Calculations on a surface F atom (bonded to Si, and to Al of the adsorbate; 0.5 Å below the adsorbate-free surface's top heavy atom) beside intact adsorbed AlMe2Cl on F/a-SiO2 at 4.1 F atoms nm⁻² (surface concentration Γ = 0.69 nm⁻²) with r2SCAN+rVV10 (remark: one small patch, and a learned potential made the glass; the surface is metastable, as it has a lower form; at best metastable, as a reacted form is lower) yield an internuclear distance of the fluorine-silicon bond of 1.60 Å and a substrate–adsorbate bond distance d(F–Al) of 2.13 Å.

Calculations on an F atom (in F3Si; bonded to Si; one of 2 alike) of reacted SiF4 (split into F3Si (on Hf and O) and F (on Hf)) on HfO2(001) (monoclinic, clean surface) (surface concentration Γ = 0.95 nm⁻²) with r2SCAN+rVV10 (remark: the surface is metastable, as it has a lower form; other products may be lower) yield an internuclear distance of the fluorine-silicon bond of 1.56 Å and a vertical position with respect to the top non-H surface atom prior to adsorption of 2.0 Å.